Within r²SCAN, a Zn atom (bonded to 5 O; to 4 O without the defect; 2.84 Å from the defect) at interstitial H (charge -1; as a hydroxyl; nearest metals Zn at 2.3 Å, Zn at 2.3 Å, Zn at 2.5 Å, Zn at 2.6 Å and Zn at 2.8 Å) in a-In–Ga–Zn–O with cation ratio In:Ga:Zn = 2:1:3 (remark: not checked against measurements; a learned potential made the glass; metals trap two of the electrons, and in HSE06 such forms are almost never as stable as charge +1; includes a lasting rearrangement of the glass; without the cell's charged background, about 0.2 eV higher per unit of positive charge; with the core hole its sign may differ) is found to have an initial-state contribution to the Zn 1s binding energy shift from the average over Zn atoms in the defect-free film of 0.01 eV and a defect-induced initial-state shift in the Zn 1s binding energy of the same atom of -0.26 eV.
Within r²SCAN, a Zn atom (bonded to 5 O; to 4 O without the defect; 3.60 Å from the defect) at an O vacancy holding one H (charge +1; as H on metal; the missing O was bonded to 1 In and 3 Zn; nearest metals Zn at 1.9 Å, Zn at 1.9 Å, In at 2.4 Å, Zn at 2.8 Å and In at 3.0 Å) in amorphous In-Zn oxide (In:Zn = 1:2) (remark: not checked against measurements; a learned potential made the glass; includes a lasting rearrangement of the glass; without the cell's charged background, about 0.2 eV higher per unit of positive charge; with the core hole its sign may differ) is found to have an initial-state contribution to the Zn 1s binding energy shift from the average over Zn atoms in the defect-free film of -0.52 eV and a defect-induced initial-state shift in the Zn 1s binding energy of the same atom of -0.28 eV.
A Zn atom (bonded to 4 O; 2.52 Å from the defect) at interstitial H (charge -1; as a hydroxyl; nearest metals Zn at 2.3 Å, Zn at 2.5 Å, Zn at 2.8 Å, Zn at 3.0 Å and Zn at 3.4 Å) in non-crystalline Ga-Zn oxide of metal composition Ga:Zn = 1:5 was studied in r²SCAN (remark: not checked against measurements; a learned potential made the glass; metals trap two of the electrons, and in HSE06 such forms are almost never as stable as charge +1; includes a lasting rearrangement of the glass; without the cell's charged background, about 0.2 eV higher per unit of positive charge; with the core hole its sign may differ), where its initial-state contribution to the Zn 1s binding energy shift from the average over Zn atoms in the defect-free film equals 0.21 eV and its defect-induced initial-state shift in the Zn 1s binding energy of the same atom equals 0.27 eV.
A Zn atom (bonded to 4 O; 3.72 Å from the defect) at an O vacancy holding one H (charge +1; as H on metal; the missing O was bonded to 4 In; nearest metals In at 2.0 Å, In at 2.3 Å, In at 2.5 Å, In at 2.9 Å and Zn at 3.4 Å) in amorphous In-Zn oxide (In:Zn = 5:1) was studied in r²SCAN (remark: not checked against measurements; a learned potential made the glass; without the cell's charged background, about 0.2 eV higher per unit of positive charge; with the core hole its sign may differ), where its initial-state contribution to the Zn 1s binding energy shift from the average over Zn atoms in the defect-free film equals 0.08 eV and its defect-induced initial-state shift in the Zn 1s binding energy of the same atom equals 0.01 eV.
Within r²SCAN, a Zn atom (bonded to 4 O; to 3 O without the defect; 3.50 Å from the defect) at an O vacancy with one H 2.2 Å away (charge -1; as H on metal; the missing O was bonded to 3 Ga; the metals nearest to the vacant site are Ga at 1.6 Å, Ga at 1.6 Å, Ga at 2.5 Å, Ga at 3.2 Å and Ga at 3.3 Å) in a-In–Ga–Zn–O with cation ratio In:Ga:Zn = 1:3:2 (remark: not checked against measurements; a learned potential made the glass; metals trap two of the electrons, and in HSE06 such forms are almost never as stable as charge +1; without the cell's charged background, about 0.2 eV higher per unit of positive charge; with the core hole its sign may differ) is found to have an initial-state contribution to the Zn 1s binding energy shift from the average over Zn atoms in the defect-free film of -0.21 eV and a defect-induced initial-state shift in the Zn 1s binding energy of the same atom of -0.98 eV.
A Zn atom (bonded to 4 O; 3.70 Å from the defect) at an O vacancy (charge 0; the missing O was bonded to 1 In and 3 Zn; nearest metals Zn at 1.8 Å, Zn at 1.9 Å, In at 2.2 Å, Zn at 2.8 Å and Zn at 3.4 Å) in non-crystalline In-Zn oxide of metal composition In:Zn = 1:3 was studied in r²SCAN (remark: not checked against measurements; a learned potential made the glass; with the core hole its sign may differ), where its initial-state contribution to the Zn 1s binding energy shift from the average over Zn atoms in the defect-free film equals 0.25 eV and its defect-induced initial-state shift in the Zn 1s binding energy of the same atom equals 0.11 eV.
Within r²SCAN, a Zn atom (with a share of the trapped electrons; neighbours O at 1.94 and 2.06 Å; nearest metal Zn at 2.50 Å; 1.07 Å from the defect) at an O vacancy with one H 2.9 Å away (charge -1; as H on metal; the missing O was bonded to 4 Zn; the metals nearest to the vacant site are Zn at 1.1 Å, Zn at 1.6 Å, Zn at 2.2 Å, Zn at 3.2 Å and Zn at 3.3 Å) in amorphous In-Ga-Zn oxide (In:Ga:Zn = 1:1:4) (remark: not checked against measurements; a learned potential made the glass; metals trap two of the electrons, and in HSE06 such forms are almost never as stable as charge +1; includes a lasting rearrangement of the glass; without the cell's charged background, about 0.2 eV higher per unit of positive charge; with the core hole its sign may differ) is found to have an initial-state contribution to the Zn 1s binding energy shift from the average over Zn atoms in the defect-free film of 1.02 eV and a defect-induced initial-state shift in the Zn 1s binding energy of the same atom of 1.08 eV.
Within r²SCAN, a Zn atom (bonded to 4 O; 3.97 Å from the defect) at an O vacancy (charge +2; the missing O was bonded to 1 In, 1 Ga and 1 Zn; nearest metals Zn at 2.7 Å, Zn at 2.7 Å, Ga at 2.8 Å, In at 3.1 Å and Ga at 3.6 Å) in amorphous In-Ga-Zn oxide (In:Ga:Zn = 2:1:2) (remark: not checked against measurements; a learned potential made the glass; includes a lasting rearrangement of the glass; without the cell's charged background, about 0.2 eV higher per unit of positive charge; with the core hole its sign may differ) is found to have an initial-state contribution to the Zn 1s binding energy shift from the average over Zn atoms in the defect-free film of 0.15 eV and a defect-induced initial-state shift in the Zn 1s binding energy of the same atom of 0.26 eV.